Computed values

[r²SCAN+rVV10] C10H13NaO9 (P-1, no. 2): elastic stiffness constant C11 = 34.7 GPa, elastic stiffness constant C12 = 17.2 GPa, elastic stiffness constant C13 = 12.9 GPa, elastic stiffness constant C22 = 23.4 GPa, elastic stiffness constant C23 = 9.3 GPa, elastic stiffness constant C33 = 41.4 GPa
[r2SCAN meta-GGA] Sc2CuAuC (P4/mmm, no. 123): E_f = -0.5 eV/atom
[r2SCAN meta-GGA] Nb2NiS4 (Pnnm, no. 58): elastic stiffness constant C44 = 60.0 GPa, elastic stiffness constant C55 = 80.9 GPa, elastic stiffness constant C66 = 64.1 GPa
[r2SCAN meta-GGA] Mn3Ni12Sn (P4/mmm, no. 123): N(E_F) = 0.54 per eV per atom
[r2SCAN meta-GGA] aluminate sodalite Sr4Al6WO16 (I-43m, no. 217): Pugh's ductility index (B/G) = 1.89, longitudinal wave velocity = 6.33 km s⁻¹, transverse sound velocity = 3.52 km s⁻¹, v_m = 3.92 km s⁻¹, Debye temp. = 463 K, minimum lattice thermal conductivity = 1.2 W m⁻¹ K⁻¹
[r2SCAN meta-GGA] CsYZnO3 (Cmcm): effective mass of electrons along the crystallographic c axis = 0.38 m₀, effective electron mass in the a direction = 0.40 m₀, effective mass of electrons along the crystallographic b axis = 0.41 m₀
[r²SCAN+U] BaMnF5 (P2_12_12_1, no. 19): VBM offset between the two spin channels = 2.38 eV, opposite-spin conduction band edge above the CBM = 1.92 eV
[r2SCAN meta-GGA] Ag3Mn3TiS8 (R-3m, no. 166): principal component of the electric field gradient at the silver site = -2.72 ×10²¹ V/m², η_Q(Ag) = 0.25, principal component of the electric field gradient at the manganese site = -0.65 ×10²¹ V/m², η_Q(Mn) = 0.32, magnitude of C_Q(Mn) = 5.16 MHz, highest-frequency Mn NQR line = 1.52 MHz
[r2SCAN meta-GGA] FrAcPo2 (R-3m, no. 166): band gap E_g neglecting spin-orbit coupling (r2SCAN) = 1.96 eV
[r2SCAN meta-GGA] Pd9AuBi2 (P4/mmm): DOS(E_F) (with SOC) = 0.52 per eV per atom
[r²SCAN+rVV10] Tl2HgZnCl6 (C2/m, no. 12): energy separation between the two highest valence bands = 0.12 eV
[r2SCAN meta-GGA] VFeGa (I4mm, no. 107): m(V) = -1.11 Bohr magnetons, m(Fe) = 2.08 Bohr magnetons